[DFT-PBEsol] NbSn2 (space group Fddd), (0 1 0) surface, 9.8 Å thick film: density of states within about 0.2 eV of the Fermi level = 0.672 states/eV per atom
[SevenNet-0 (machine-learned potential)] AuAg (space group R-3m): volume = 18.1 Å³ per atom
[DFT-PBEsol] gudmundite (FeSbS), (0 1 0) surface, 11.7 Å thick film (remark: doubtful): ionization potential = 4.80 eV
[DFT-HSE06] HfSiC2, (11-20) surface slab, ca. 10 Å thick, in the ordered crystal's own setting: theoretical band gap = 1.49 eV
[PBE+D3(BJ)] NbWTe4 (space group Pmn21): formation energy = -0.27 eV per atom
[DFT-PBE] Mg6CdFeO8 (space group P4/mmm), Fe_Mg⁰ center (site 3 of 3), 32-site supercell: mean outward shift of the defect site's first shell of neighbours = 0.067 Å, largest shift of a host atom = 0.146 Å
[PET-OMAD-S (machine-learned potential)] CdZnS2 (space group P3m1): formation energy = -0.70 eV per atom
[optB88-vdW] WTiO4 (space group P-421m): density of states within about 0.4 eV of the Fermi level = 0.499 states/eV per atom
[RPBE] YScIn2N4 (space group R3m), O_N center (next to 3 In and 3 Sc), O doping level: 25%: theoretical gap between filled and empty levels = 0.000 eV
[DFT-PBEsol] TiSn3S4Te3Se (space group Cm): formation energy = -0.45 eV per atom
[DFT-PBEsol] Sc2YN3 (space group P-3m1): density of states within about 0.2 eV of the Fermi level = 0.029 states/eV per atom
[DFT-PBE] scandium oxide (space group R-3c): lattice constant a = 5.358 Å, lattice constant c = 14.31 Å, density = 3.860 g/cm³, mean distance to the nearest neighbour = 2.075 Å, shortest distance between two atoms = 2.075 Å [experiment: Sc2O3 (Ia-3): density 3.864 g/cm³ (powder, given as specific gravity)]
[r2SCAN+rVV10] strontium (space group Fm-3m), Ba_Sr center, on 1 of 27 sublattice sites: theoretical gap between filled and empty levels = 0.000 eV
[DFT-r2SCAN] layered hexagonal aluminum nitride, (10-10) surface, 14.3 Å thick film: surface energy = 2.09 J/m²
[revPBE] LaAu (space group Cmcm), (010) surface, 5.7 Å film: density of states within about 0.2 eV of the Fermi level = 1.153 states/eV per atom
[PET-OMat-S (machine-learned potential)] Nb2W2Mo (space group Cm): formation energy = -0.05 eV per atom